Within r²SCAN+rVV10, tetragonal ordered ZnGe0.5Si0.5As2 (#82) is found to have a formation enthalpy of -0.24 eV atom⁻¹.

Ni2V4O9 (P-3c1) was studied in HSE06, where its theoretical bandgap equals 0.55 eV.

Within r²SCAN, tetragonal Ca1 Cs2 F4 (#139) is found to have a mass density of 4.23 g/cm³, an energy above the convex hull of competing phases of -2 meV atom⁻¹ and a cohesive energy per atom of 4.48 eV atom⁻¹.

The (102) facet of tetragonal Ga2 Ge3 N8 Zn3 (#81) was studied in r²SCAN (remark: may be polar), where its E_surf equals 2.07 J/m^2.

Within r²SCAN, tetragonal Co2 Si2 Zr1 (#139) is found to have a K_0 of 200 GPa.

Within r²SCAN+rVV10, Hg4In5Se (R-3m) is found to have a K_0 of 41 GPa.

Within r²SCAN+rVV10, monoclinic Al2 La4 O9 (#14) is found to have a net magnetic moment μ of 0.00 μ_B/atom.

La4Ni3Ir (Pmm2) was studied in LDA, where its K_0 equals 78 GPa.

Within r²SCAN, an aluminum interstitial defect in cubic Ge64 Y1 (#215) is found to have a difference in total cell magnetic moment (with minus without one interstitial Al atom) of 0.00 Bohr magnetons.

Cs2NaSmF6 (Fm-3m) was studied in HSE06 (remark: 4f levels left out), where its theoretical bandgap equals 9.09 eV.

orthorhombic Al1 Ni5 Sc12 (#71) was studied in r²SCAN, where its atomic volume equals 19.4 Å3/atom.

Within r²SCAN, cubic praseodymium dodecaboride (#225) is found to have a formation enthalpy of -0.20 eV atom⁻¹.